Simulation summary

At the r²SCAN+rVV10 level, the band of the skeletal bend at C bonded to O and Ru (mixed with the skeletal bend at Ru bonded to six C and O; the highest in wavenumber of 3 such; 2 modes per cell) at the reacting site after the step Ru(chd)(CO)3 → Ru(chd)(CO)2* + CO (chd = 1,3-cyclohexadiene) on α-cristobalite SiO2(101) with 4.9 single silanols per nm² (1.6 nm² cell) (remark: such values missed their lab check in r2SCAN+rVV10; the product may have lower forms) shows a mean harmonic wavenumber weighted by IR intensity of 577 cm^-1 and a ν̃_harm with H replaced by ²H of 561 cm^-1.
According to r²SCAN+rVV10, the band of the bend of OH bonded to two Zn (the higher in wavenumber of 2 such; one mode per cell) at the reacting site after the step O-H* + HfCl4 → O-HfCl3* + HCl on a-InGaZnO4 terminated by OH at an areal density of 6.9 nm⁻² (cell covering 1.2 square nanometres) (remark: such values missed their lab check in r2SCAN+rVV10; one small patch, and a learned potential made the glass; the product may have lower forms) has a harmonic frequency ω of 827 cm^-1.
According to GGA-PBEsol, the band of the N-H stretch of weakly hydrogen-bonded NH bonded to two Si (mixed with the antisymmetric N-H stretch of weakly hydrogen-bonded NH2 bonded to Hf and Si; one mode per cell) at the reacting site after the step N-H* + Hf(NMe2)4 → N-Hf(NMe2)3* + HNMe2 on (0001) surface of β-Si3N4 bearing 6.0 NH2 and 6.0 NH per square nanometer (cell covering 1.5 square nanometres) (remark: such values missed their lab check in r2SCAN+rVV10; the product may have lower forms) has a harmonic frequency ω of 3411 cm^-1.
According to RPBE at r²SCAN's lattice, the carbon–scandium complex (C(O)–Sc(Hf)) in monoclinic HfO2 (P21/c) (charge +1, at a 3-fold site of O, C1 symmetry, local vibrational mode: the only one, mainly a stretch of O-C) (remark: its lab check passed, but had no case like this; the ground state's spin is unsure) has a harmonic frequency ω of 1257 cm^-1.
At the GGA-PBEsol level, the band of the Si-Cl stretch of Cl bonded to Si (mixed with the antisymmetric Si-C stretch of C bonded to four Si; 2 modes per cell) at the reacting site after the step SiH2Cl2(g) → SiH2Cl* + Cl* (at the two atoms of one dimer (bare Si and bare C)) on otherwise H-covered Si(001)-2×1 (2.4 nm² cell) (remark: the product may have lower forms; less sure, as it couples to atoms that were held) shows a mean harmonic wavenumber weighted by IR intensity of 512 cm^-1.
At the GGA-PBEsol level, the band of the antisymmetric Mo-B stretch of B bonded to four Mo (mixed with the antisymmetric stretch of H bonded to B and Mo; one mode per cell) at the reacting site after the step BH3 → BH2* + H* on bare (110)-oriented Mo (cell covering 1.1 square nanometres) (remark: such values missed their lab check in r2SCAN+rVV10; the product may have lower forms) shows a harmonic frequency ω of 432 cm^-1.
At the r²SCAN level, the fluorine–hydrogen complex (F(O)–H(i)) in bixbyite Y2O3 (charge 0, C1 symmetry, local vibrational mode: the 3rd highest of 3) shows a harmonic frequency ω of 969 cm^-1, an ω_harm (80-site cell, 1 k-point) of 970 cm^-1 and an ω_harm (defect H → D) of 709 cm^-1.
At the GGA-PBEsol level, the band of the symmetric Ru-C stretch of CH3 bonded to three Ru (3 modes per cell) at the reacting site after the step AlMe2* → AlMe* + Me* (earlier: AlMe3 monomer dissociates at its bond to Me) on bare (0001)-oriented Ru (cell covering 1.0 square nanometres) (remark: such values missed their lab check in r2SCAN+rVV10; one Me had left the Al atom beforehand, which the equation doesn't show; the product may have lower forms) shows a mean harmonic wavenumber weighted by IR intensity of 408 cm^-1.
At the r²SCAN level, the sodium–hydrogen complex (Na(Sn)–H(i)) in α-SnO (charge 0, C1 symmetry, local vibrational mode: the highest of 3, mainly a stretch of O-H) shows a harmonic frequency ω of 3375 cm^-1, an ω_harm (defect H → D) of 2457 cm^-1 and a harmonic frequency ω with an O atom 0.98 Å away from the defect's H labeled as ¹⁸O instead of ¹⁶O of 3363 cm^-1.
According to rev-vdW-DF2, the band of the Ge-S stretch of S bonded to Ge and Hf (mixed with the Hf-S stretch of S bonded to Ge and Hf; one mode per cell) at the reacting site after the step S-H* + Hf(NMe2)4 → S-Hf(NMe2)3* + HNMe2 on Ge(100)-(2×1) with coadsorbed SH and H (one pair per dimer, all SH along one edge of the dimer row) (cell covering 1.3 square nanometres) (remark: the product may have lower forms) has a harmonic frequency ω of 388 cm^-1.
According to rev-vdW-DF2, the band of the bend of GeH bonded to Ge and two Si (2 modes per cell) at the reacting site after the step O-H* + Hf(NMe2)4 → O-Hf(NMe2)3* + HNMe2 on Si0.5Ge0.5(100) with OH on the Si atom and H on the Ge atom of every dimer, alternating sides along the row (cell covering 1.2 square nanometres) (remark: one random arrangement of the alloy; the product may have lower forms) has a mean harmonic wavenumber weighted by IR intensity of 538 cm^-1.
At the r²SCAN+rVV10 level, the band of the rock of NH2 bonded to Al (mixed with the Al-N stretch of NH2 bonded to Al; the lower in wavenumber of 2 such; 2 modes per cell) at the reacting site before the step N-H* + N-Hf(NH2)3* → (N)2Hf(NH2)2* + NH3 (earlier: HfCl4 binds at N-H and loses Cl as HCl, then NH3 replaces the grafted group's Cl with NH2, releasing HCl (three times)) on AlN(10-10) slab with a single H adsorbed on every top-layer N and a single NH2 on every top-layer Al (cell covering 0.9 square nanometres) shows a mean harmonic wavenumber weighted by IR intensity of 697 cm^-1.